DFT results

We ran DFT-HSE06 on Ga on Si's site next to Ge on Si's site in alpha-quartz SiO2 (space group P3221) (charge 0, spin 1/2, about C1 symmetry, nucleus: Si with 4 O at 1.59 to 1.62 Å, 3.52 Å from the atom with the most spin) (remark: HSE06, which gave the structure, may spread the hole too far; the isotropic part lacks core polarization) and found that its eigenvalue of A(²⁹Si) closest to zero is 0.22 MHz, its ²⁹Si principal hyperfine coupling constant (intermediate in magnitude) is 1.11 MHz and its ²⁹Si HF tensor principal value Aii (largest in magnitude) is 1.17 MHz.